Computed values

According to HSE06, a neutral oxygen vacancy defect (VO) (site 2 of 2) in F1 Na1 O4 S1 Zn1 [#15] (32-atom cell) has a computed largest E$_{g}$ near the Fermi energy of 5.587 eV and a computed energy gap between occupied and unoccupied states of 5.587 eV.
At the PET-OMAD-S (machine-learned potential) level, bismuth on the tin site (BiSn) (next to 2 Ag, 6 Cu and 4 Ni) in Ag1 Cu4 Ni4 Sn3 [#8] (1 in 9) shows a substitutional energy of 1.1 eV.